{"formula": "Mn2NbAl", "sg": "Fm-3m", "case": "(111) surface", "xc": "PBEsol", "surface formation energy [J/m²]": 2.84}
{"formula": "monoclinic Co3AuO6", "sg": "No. 12", "xc": "r²SCAN+U", "computed minimum direct band gap [eV]": 1.85}